crystal, case, method, remark, result
CH₃-functionalized α-cristobalite SiO₂(101) with 4.9 Si–CH₃ sites/nm², "surface C atom (bonded to 3 H, and to C of the adsorbate; 1.8 Å above the adsorbate-free surface's top heavy atom) beside reacted acetylacetone (enol) (turned into C6H11O2 (with CH3 from the slab, on Si)), coverage 0.61 per nm²", r2SCAN ΔSCF on r2SCAN+rVV10 geometries, "its lab check passed, but had no case like this; other products may be lower", "C 1s binding energy (referenced to the vacuum level of the adsorbate-free surface, calibrated to one measured line) 289.54 eV"
"(2×2)-O/Ru(0001) (0.25 ML, hcp hollow)", "C atom (bonded to O and 3 C) of intact adsorbed tBuOH, coverage 0.99 per nm²", RPBE ΔSCF on r2SCAN+rVV10 geometries, "its lab check passed, but had no case like this; the hole is probably overscreened in this small cell", "C 1s BE (vs. E_F, one-point calibration to experiment) 286.62 eV"
"α-Al₂O₃ (0001) (hydroxylated, bridging OH: 15.3 nm⁻²)", "C atom (in C3H9Al, which has no bond to the surface; bonded to 3 H and Al; one of 3 alike) of the adsorbed product of the step O-SiMe3* + Al2Me6 → O-Al2Me5* + SiMe4 (earlier: SiMe3(NMe2) binds at O-H and loses NMe2 as HNMe2), coverage 0.73 per nm²", HSE06 ΔSCF on r2SCAN+rVV10 geometries, "its lab check passed, but had no case like this; the product may have lower forms", "C 1s binding energy (referenced to the vacuum level of the adsorbate-free surface, calibrated to one measured line) 287.58 eV"